Relaxed structures from a DFT study of these cases:
- MoCl5 adsorbed on Ru(0001), with a quarter layer of O in hcp hollows (2×2)
- the reaction MoCl5 → MoCl4* + Cl* on Ru(0001), with a quarter layer of O in hcp hollows (2×2)

They can include metastable forms and reference structures, such as a clean host or a free molecule. Learned potentials proposed many of the starting structures, and made any amorphous part.

A slab (Cl5MoO4Ru64, net moment 1.2 μB), relaxed in r2SCAN+rVV10 with the first 32 atoms held:
74
Lattice="10.788 0 0 -5.394 9.3427 0 0 0 27.5" pbc="T T F"
Ru 0 1.557 6
Ru 2.697 1.557 6
Ru 5.394 1.557 6
Ru 8.091 1.557 6
Ru -1.348 3.893 6
Ru 1.348 3.893 6
Ru 4.045 3.893 6
Ru 6.743 3.893 6
Ru -2.697 6.228 6
Ru 0 6.228 6
Ru 2.697 6.228 6
Ru 5.394 6.228 6
Ru -4.045 8.564 6
Ru -1.348 8.564 6
Ru 1.348 8.564 6
Ru 4.045 8.564 6
Ru 1.348 0.779 8.126
Ru 4.045 0.779 8.126
Ru 6.743 0.779 8.126
Ru 9.44 0.779 8.126
Ru 0 3.114 8.126
Ru 2.697 3.114 8.126
Ru 5.394 3.114 8.126
Ru 8.091 3.114 8.126
Ru -1.348 5.45 8.126
Ru 1.348 5.45 8.126
Ru 4.045 5.45 8.126
Ru 6.743 5.45 8.126
Ru -2.697 7.786 8.126
Ru 0 7.786 8.126
Ru 2.697 7.786 8.126
Ru 5.394 7.786 8.126
Ru -0.002 1.559 10.211
Ru 5.391 1.563 10.23
Ru -2.703 6.229 10.229
Ru 2.694 6.231 10.216
Ru 2.704 1.544 10.264
Ru 8.083 1.535 10.266
Ru -1.333 3.911 10.265
Ru 1.329 3.907 10.27
Ru 4.055 3.909 10.287
Ru 6.714 3.909 10.276
Ru -0.004 6.205 10.28
Ru 5.385 6.212 10.287
Ru -4.03 8.565 10.263
Ru -1.373 8.579 10.277
Ru 1.367 8.58 10.28
Ru 4.023 8.575 10.27
Ru 9.337 0.732 12.341
Ru 1.38 0.76 12.313
Ru 2.668 3.11 12.333
Ru 8.094 3.112 12.273
Ru -0.011 3.228 12.341
Ru 0.017 7.776 12.278
Ru 5.384 7.813 12.332
Ru 4.008 0.734 12.382
Ru 6.832 0.735 12.36
Ru 5.401 3.222 12.356
Ru -1.266 5.394 12.358
Ru 1.262 5.41 12.361
Ru 4.119 5.408 12.366
Ru 6.654 5.391 12.356
Ru -2.676 7.842 12.382
Ru 2.689 7.881 12.36
O -0.014 1.565 13.516
O 5.467 1.615 13.477
O -2.708 6.137 13.477
O 2.685 6.236 13.481
Cl -2.031 8.96 14.452
Cl 2.471 2.965 14.747
Cl 5.411 8.057 14.745
Mo 1.149 0.896 15.083
Cl -0.6 1.91 16.21
Cl 2.069 0.35 17.125

A slab (Cl5MoO4Ru64, net moment 1 μB), relaxed in r2SCAN+rVV10 with the first 32 atoms held:
74
Lattice="10.788 0 0 -5.394 9.3427 0 0 0 27.5" pbc="T T F"
Ru 0 1.557 6
Ru 2.697 1.557 6
Ru 5.394 1.557 6
Ru 8.091 1.557 6
Ru -1.348 3.893 6
Ru 1.348 3.893 6
Ru 4.045 3.893 6
Ru 6.743 3.893 6
Ru -2.697 6.228 6
Ru 0 6.228 6
Ru 2.697 6.228 6
Ru 5.394 6.228 6
Ru -4.045 8.564 6
Ru -1.348 8.564 6
Ru 1.348 8.564 6
Ru 4.045 8.564 6
Ru 1.348 0.779 8.126
Ru 4.045 0.779 8.126
Ru 6.743 0.779 8.126
Ru 9.44 0.779 8.126
Ru 0 3.114 8.126
Ru 2.697 3.114 8.126
Ru 5.394 3.114 8.126
Ru 8.091 3.114 8.126
Ru -1.348 5.45 8.126
Ru 1.348 5.45 8.126
Ru 4.045 5.45 8.126
Ru 6.743 5.45 8.126
Ru -2.697 7.786 8.126
Ru 0 7.786 8.126
Ru 2.697 7.786 8.126
Ru 5.394 7.786 8.126
Ru -0.006 1.565 10.249
Ru 5.38 1.565 10.233
Ru 2.684 6.22 10.225
Ru -4.031 8.555 10.227
Ru 4.017 8.571 10.247
Ru 2.7 1.546 10.274
Ru 8.085 1.536 10.254
Ru -1.332 3.903 10.258
Ru 1.329 3.88 10.298
Ru 4.054 3.904 10.268
Ru 6.723 3.904 10.272
Ru -2.691 6.237 10.256
Ru -0.002 6.2 10.259
Ru 5.386 6.212 10.266
Ru -1.369 8.58 10.28
Ru 1.359 8.577 10.267
Ru 6.827 0.735 12.342
Ru 9.316 0.713 12.333
Ru 1.355 0.752 12.295
Ru 8.095 3.108 12.267
Ru 5.414 3.226 12.344
Ru -1.276 5.43 12.332
Ru 1.265 5.43 12.34
Ru 4.127 5.414 12.347
Ru 0.011 7.779 12.27
Ru 5.382 7.801 12.279
Ru 2.678 7.89 12.347
Ru 4.003 0.738 12.386
Ru 2.708 3.133 12.415
Ru 6.662 5.393 12.35
Ru -2.691 7.873 12.382
Ru -0.027 3.221 12.497
O 5.483 1.596 13.468
O -2.702 6.183 13.47
O 2.67 6.256 13.451
O -0.086 1.374 13.634
Cl 5.317 7.648 14.58
Cl -2.305 9.309 14.553
Mo 1.479 1.954 14.663
Cl 3.306 3.461 14.75
Cl -0.017 3.872 14.904
Cl 1.363 1.441 16.888

A slab (Cl5MoO4Ru64, net moment 1.2 μB), relaxed in r2SCAN+rVV10 with the first 32 atoms held:
74
Lattice="10.788 0 0 -5.394 9.3427 0 0 0 27.5" pbc="T T F"
Ru 0 1.557 6
Ru 2.697 1.557 6
Ru 5.394 1.557 6
Ru 8.091 1.557 6
Ru -1.348 3.893 6
Ru 1.348 3.893 6
Ru 4.045 3.893 6
Ru 6.743 3.893 6
Ru -2.697 6.228 6
Ru 0 6.228 6
Ru 2.697 6.228 6
Ru 5.394 6.228 6
Ru -4.045 8.564 6
Ru -1.348 8.564 6
Ru 1.348 8.564 6
Ru 4.045 8.564 6
Ru 1.348 0.779 8.126
Ru 4.045 0.779 8.126
Ru 6.743 0.779 8.126
Ru 9.44 0.779 8.126
Ru 0 3.114 8.126
Ru 2.697 3.114 8.126
Ru 5.394 3.114 8.126
Ru 8.091 3.114 8.126
Ru -1.348 5.45 8.126
Ru 1.348 5.45 8.126
Ru 4.045 5.45 8.126
Ru 6.743 5.45 8.126
Ru -2.697 7.786 8.126
Ru 0 7.786 8.126
Ru 2.697 7.786 8.126
Ru 5.394 7.786 8.126
Ru -0.007 1.563 10.23
Ru 5.388 1.559 10.21
Ru -2.699 6.228 10.229
Ru 2.692 6.231 10.216
Ru 2.684 1.545 10.263
Ru 8.093 1.535 10.266
Ru -1.327 3.91 10.276
Ru 1.333 3.909 10.287
Ru 4.059 3.908 10.27
Ru 6.722 3.91 10.266
Ru 0.003 6.212 10.287
Ru 5.392 6.205 10.279
Ru -4.025 8.58 10.276
Ru -1.368 8.565 10.264
Ru 1.365 8.574 10.27
Ru 4.023 8.579 10.279
Ru 6.84 0.732 12.341
Ru 4.007 0.76 12.314
Ru 2.717 3.11 12.333
Ru 8.081 3.112 12.273
Ru 5.399 3.227 12.34
Ru 0.002 7.812 12.333
Ru 5.373 7.777 12.277
Ru 1.38 0.734 12.38
Ru 9.344 0.735 12.359
Ru -0.013 3.222 12.356
Ru -1.266 5.392 12.356
Ru 1.27 5.408 12.367
Ru 4.126 5.411 12.36
Ru 6.654 5.394 12.36
Ru -2.723 7.842 12.382
Ru 2.701 7.881 12.36
O -0.079 1.614 13.476
O 5.4 1.567 13.516
O -2.693 6.138 13.477
O 2.703 6.236 13.481
Cl -3.368 8.96 14.455
Cl 2.917 2.964 14.747
Cl -0.023 8.055 14.747
Mo 4.241 0.894 15.083
Cl 5.994 1.905 16.208
Cl 3.322 0.364 17.129

A slab (Cl5MoO4Ru64, net moment 1 μB), relaxed in r2SCAN+rVV10 with the first 32 atoms held:
74
Lattice="10.788 0 0 -5.394 9.3427 0 0 0 27.5" pbc="T T F"
Ru 0 1.557 6
Ru 2.697 1.557 6
Ru 5.394 1.557 6
Ru 8.091 1.557 6
Ru -1.348 3.893 6
Ru 1.348 3.893 6
Ru 4.045 3.893 6
Ru 6.743 3.893 6
Ru -2.697 6.228 6
Ru 0 6.228 6
Ru 2.697 6.228 6
Ru 5.394 6.228 6
Ru -4.045 8.564 6
Ru -1.348 8.564 6
Ru 1.348 8.564 6
Ru 4.045 8.564 6
Ru 1.348 0.779 8.126
Ru 4.045 0.779 8.126
Ru 6.743 0.779 8.126
Ru 9.44 0.779 8.126
Ru 0 3.114 8.126
Ru 2.697 3.114 8.126
Ru 5.394 3.114 8.126
Ru 8.091 3.114 8.126
Ru -1.348 5.45 8.126
Ru 1.348 5.45 8.126
Ru 4.045 5.45 8.126
Ru 6.743 5.45 8.126
Ru -2.697 7.786 8.126
Ru 0 7.786 8.126
Ru 2.697 7.786 8.126
Ru 5.394 7.786 8.126
Ru 2.712 1.549 10.227
Ru -0.01 1.558 10.249
Ru 1.329 3.914 10.247
Ru -2.71 6.236 10.233
Ru 2.698 6.244 10.225
Ru 5.39 1.548 10.256
Ru 8.091 1.538 10.259
Ru -1.333 3.909 10.254
Ru 4.056 3.908 10.266
Ru 6.723 3.904 10.272
Ru -0.006 6.213 10.267
Ru 5.389 6.215 10.269
Ru -4.034 8.567 10.273
Ru -1.373 8.574 10.28
Ru 1.372 8.58 10.259
Ru 4.046 8.588 10.298
Ru 6.795 0.727 12.332
Ru 1.376 0.786 12.294
Ru 2.678 3.117 12.279
Ru 8.099 3.114 12.268
Ru -0.005 3.253 12.333
Ru -1.269 5.398 12.342
Ru 1.248 5.414 12.347
Ru 4.117 5.398 12.347
Ru 6.656 5.377 12.344
Ru 0.012 7.779 12.27
Ru 2.672 7.868 12.34
Ru 3.973 0.73 12.382
Ru 5.402 3.213 12.351
Ru -2.683 7.843 12.386
Ru 5.383 7.768 12.412
Ru 9.332 0.748 12.498
O 5.43 1.585 13.471
O -2.687 6.132 13.468
O 2.659 6.238 13.451
O 0.117 1.721 13.634
Cl 2.775 3.249 14.581
Cl -2.471 9.021 14.554
Mo 0.401 0.085 14.671
Cl 5.397 7.093 14.748
Cl 8.778 0.421 14.907
Cl 0.791 0.431 16.896

A slab (Cl5MoO4Ru64), relaxed in r2SCAN+rVV10 with the first 32 atoms held:
74
Lattice="10.788 0 0 -5.394 9.3427 0 0 0 27.5" pbc="T T F"
Ru 0 1.557 6
Ru 2.697 1.557 6
Ru 5.394 1.557 6
Ru 8.091 1.557 6
Ru -1.348 3.893 6
Ru 1.348 3.893 6
Ru 4.045 3.893 6
Ru 6.743 3.893 6
Ru -2.697 6.228 6
Ru 0 6.228 6
Ru 2.697 6.228 6
Ru 5.394 6.228 6
Ru -4.045 8.564 6
Ru -1.348 8.564 6
Ru 1.348 8.564 6
Ru 4.045 8.564 6
Ru 1.348 0.779 8.126
Ru 4.045 0.779 8.126
Ru 6.743 0.779 8.126
Ru 9.44 0.779 8.126
Ru 0 3.114 8.126
Ru 2.697 3.114 8.126
Ru 5.394 3.114 8.126
Ru 8.091 3.114 8.126
Ru -1.348 5.45 8.126
Ru 1.348 5.45 8.126
Ru 4.045 5.45 8.126
Ru 6.743 5.45 8.126
Ru -2.697 7.786 8.126
Ru 0 7.786 8.126
Ru 2.697 7.786 8.126
Ru 5.394 7.786 8.126
Ru -0.01 1.56 10.201
Ru 5.397 1.561 10.202
Ru -2.701 6.224 10.205
Ru 2.692 6.23 10.217
Ru 2.694 1.528 10.269
Ru 8.088 1.532 10.282
Ru -1.336 3.9 10.275
Ru 1.324 3.909 10.269
Ru 4.065 3.909 10.269
Ru 6.725 3.9 10.276
Ru 0.004 6.211 10.279
Ru 5.385 6.211 10.279
Ru -4.029 8.581 10.282
Ru -1.37 8.581 10.282
Ru 1.366 8.57 10.285
Ru 4.023 8.571 10.284
Ru 2.693 3.113 12.287
Ru 8.089 3.107 12.282
Ru -0.013 3.209 12.349
Ru 5.402 3.208 12.349
Ru -1.265 5.385 12.342
Ru 6.653 5.384 12.341
Ru -0.033 7.785 12.322
Ru 5.42 7.784 12.323
Ru 6.825 0.731 12.358
Ru 9.351 0.731 12.357
Ru 1.418 0.756 12.407
Ru 3.971 0.756 12.407
Ru 1.27 5.404 12.358
Ru 4.118 5.405 12.358
Ru -2.7 7.904 12.398
Ru 2.695 7.87 12.371
O -2.7 6.11 13.445
O -0.081 1.598 13.483
O 5.469 1.598 13.484
O 2.694 6.224 13.491
Cl 2.696 2.717 14.566
Cl -0.688 7.847 14.607
Cl 6.078 7.845 14.606
Mo 2.695 0.144 14.736
Cl 1.107 0.844 16.297
Cl 4.283 0.846 16.297

A slab (Cl5MoO4Ru64, net moment 1.2 μB), relaxed in r2SCAN+rVV10 with the first 32 atoms held:
74
Lattice="10.788 0 0 -5.394 9.3427 0 0 0 27.5" pbc="T T F"
Ru 0 1.557 6
Ru 2.697 1.557 6
Ru 5.394 1.557 6
Ru 8.091 1.557 6
Ru -1.348 3.893 6
Ru 1.348 3.893 6
Ru 4.045 3.893 6
Ru 6.743 3.893 6
Ru -2.697 6.228 6
Ru 0 6.228 6
Ru 2.697 6.228 6
Ru 5.394 6.228 6
Ru -4.045 8.564 6
Ru -1.348 8.564 6
Ru 1.348 8.564 6
Ru 4.045 8.564 6
Ru 1.348 0.779 8.126
Ru 4.045 0.779 8.126
Ru 6.743 0.779 8.126
Ru 9.44 0.779 8.126
Ru 0 3.114 8.126
Ru 2.697 3.114 8.126
Ru 5.394 3.114 8.126
Ru 8.091 3.114 8.126
Ru -1.348 5.45 8.126
Ru 1.348 5.45 8.126
Ru 4.045 5.45 8.126
Ru 6.743 5.45 8.126
Ru -2.697 7.786 8.126
Ru 0 7.786 8.126
Ru 2.697 7.786 8.126
Ru 5.394 7.786 8.126
Ru -0.005 1.562 10.211
Ru 5.389 1.56 10.216
Ru -2.705 6.232 10.23
Ru 2.696 6.231 10.229
Ru 2.697 1.538 10.27
Ru 8.085 1.538 10.27
Ru -1.344 3.91 10.262
Ru 1.338 3.91 10.263
Ru 4.062 3.899 10.287
Ru 6.721 3.899 10.286
Ru -0.003 6.203 10.276
Ru 5.39 6.201 10.276
Ru -4.025 8.574 10.266
Ru -1.373 8.577 10.279
Ru 1.368 8.578 10.279
Ru 4.02 8.574 10.266
Ru 1.438 0.718 12.341
Ru 9.344 0.718 12.341
Ru 2.675 3.1 12.333
Ru 8.105 3.1 12.333
Ru -0.003 3.157 12.314
Ru -0.003 7.809 12.277
Ru 5.391 7.796 12.273
Ru 3.965 0.728 12.36
Ru 6.817 0.729 12.36
Ru 5.391 3.204 12.366
Ru -1.293 5.445 12.381
Ru 1.286 5.444 12.382
Ru 4.138 5.408 12.355
Ru 6.642 5.407 12.356
Ru -2.706 7.891 12.359
Ru 2.701 7.891 12.36
O -0.004 1.547 13.516
O 5.39 1.549 13.481
O -2.785 6.269 13.476
O 2.777 6.27 13.477
Cl -0.004 5.44 14.455
Cl 2.452 2.996 14.746
Cl 8.332 2.997 14.748
Mo -0.003 2.885 15.084
Cl -0.003 0.861 16.206
Cl -0.001 3.949 17.128

A slab (Cl5MoO4Ru64, net moment 1.3 μB), relaxed in r2SCAN+rVV10 with the first 32 atoms held:
74
Lattice="10.788 0 0 -5.394 9.3427 0 0 0 27.5" pbc="T T F"
Ru 0 1.557 6
Ru 2.697 1.557 6
Ru 5.394 1.557 6
Ru 8.091 1.557 6
Ru -1.348 3.893 6
Ru 1.349 3.893 6
Ru 4.046 3.893 6
Ru 6.743 3.893 6
Ru -2.697 6.229 6
Ru 0 6.229 6
Ru 2.697 6.229 6
Ru 5.394 6.229 6
Ru -4.045 8.564 6
Ru -1.348 8.564 6
Ru 1.349 8.564 6
Ru 4.046 8.564 6
Ru 1.349 0.779 8.126
Ru 4.045 0.779 8.126
Ru 6.743 0.779 8.126
Ru 9.44 0.779 8.126
Ru 0 3.114 8.126
Ru 2.697 3.114 8.126
Ru 5.394 3.114 8.126
Ru 8.091 3.114 8.126
Ru -1.348 5.45 8.126
Ru 1.349 5.45 8.126
Ru 4.046 5.45 8.126
Ru 6.743 5.45 8.126
Ru -2.697 7.786 8.126
Ru 0 7.786 8.126
Ru 2.697 7.786 8.126
Ru 5.394 7.786 8.126
Ru -0.005 1.562 10.237
Ru 5.39 1.557 10.239
Ru -1.328 3.906 10.249
Ru -2.714 6.239 10.221
Ru 2.694 6.227 10.215
Ru 2.695 1.535 10.279
Ru 8.088 1.531 10.273
Ru 1.327 3.906 10.271
Ru 4.068 3.909 10.278
Ru 6.718 3.908 10.266
Ru -0.001 6.208 10.252
Ru 5.382 6.204 10.27
Ru -4.034 8.584 10.275
Ru -1.367 8.574 10.277
Ru 1.365 8.576 10.28
Ru 4.023 8.576 10.28
Ru 2.703 3.137 12.278
Ru 8.095 3.127 12.305
Ru -1.29 5.416 12.327
Ru 0.01 7.759 12.316
Ru 5.379 7.769 12.277
Ru 6.828 0.733 12.358
Ru 9.349 0.722 12.357
Ru 1.389 0.756 12.37
Ru 3.99 0.755 12.373
Ru 0.018 3.205 12.354
Ru 5.392 3.217 12.36
Ru 1.292 5.39 12.354
Ru 4.131 5.402 12.367
Ru 6.644 5.406 12.353
Ru -2.712 7.854 12.377
Ru 2.704 7.881 12.358
O -0.061 1.574 13.476
O 5.443 1.591 13.477
O 2.722 6.231 13.482
O -2.705 6.173 13.562
Cl 2.651 0.035 14.33
Cl 8.23 3.271 14.715
Cl 0.043 7.479 14.71
Mo -1.159 5.308 14.832
Cl 0.615 4.226 15.77
Cl -2.41 6.117 16.565

A slab (Cl5MoO4Ru64, net moment 1.4 μB), relaxed in r2SCAN+rVV10 with the first 32 atoms held:
74
Lattice="10.788 0 0 -5.394 9.3427 0 0 0 27.5" pbc="T T F"
Ru 0 1.557 6
Ru 2.697 1.557 6
Ru 5.394 1.557 6
Ru 8.091 1.557 6
Ru -1.348 3.893 6
Ru 1.348 3.893 6
Ru 4.045 3.893 6
Ru 6.743 3.893 6
Ru -2.697 6.228 6
Ru 0 6.228 6
Ru 2.697 6.228 6
Ru 5.394 6.228 6
Ru -4.045 8.564 6
Ru -1.348 8.564 6
Ru 1.348 8.564 6
Ru 4.045 8.564 6
Ru 1.348 0.779 8.126
Ru 4.045 0.779 8.126
Ru 6.743 0.779 8.126
Ru 9.44 0.779 8.126
Ru 0 3.114 8.126
Ru 2.697 3.114 8.126
Ru 5.394 3.114 8.126
Ru 8.091 3.114 8.126
Ru -1.348 5.45 8.126
Ru 1.348 5.45 8.126
Ru 4.045 5.45 8.126
Ru 6.743 5.45 8.126
Ru -2.697 7.786 8.126
Ru 0 7.786 8.126
Ru 2.697 7.786 8.126
Ru 5.394 7.786 8.126
Ru 5.39 1.553 10.223
Ru -2.711 6.246 10.206
Ru 2.689 6.223 10.237
Ru 2.694 1.529 10.268
Ru 8.085 1.54 10.271
Ru -0.003 1.562 10.254
Ru -1.335 3.9 10.252
Ru 1.334 3.904 10.291
Ru 4.061 3.911 10.285
Ru 6.725 3.907 10.261
Ru 0.008 6.21 10.256
Ru 5.381 6.202 10.261
Ru -4.042 8.589 10.261
Ru -1.357 8.581 10.265
Ru 1.361 8.572 10.275
Ru 4.022 8.571 10.266
Ru 6.838 0.728 12.343
Ru 9.332 0.709 12.34
Ru 2.717 3.086 12.301
Ru 8.086 3.14 12.315
Ru 5.408 3.22 12.346
Ru -1.34 5.449 12.283
Ru 6.653 5.417 12.343
Ru -2.706 7.849 12.311
Ru -0.023 7.777 12.319
Ru 5.401 7.78 12.266
Ru 2.708 7.883 12.349
Ru 1.406 0.717 12.403
Ru 3.989 0.733 12.395
Ru -0.003 3.191 12.376
Ru 1.306 5.408 12.393
Ru 4.14 5.408 12.361
O -0.098 1.505 13.458
O 5.486 1.581 13.457
O 2.766 6.269 13.483
O -2.721 6.24 13.643
Cl 2.715 1.644 14.324
Cl 0.631 4.326 14.657
Cl 8.149 3.359 14.754
Cl -0.184 7.633 14.754
Mo -1.428 5.506 14.915
Cl -2.554 6.154 16.799
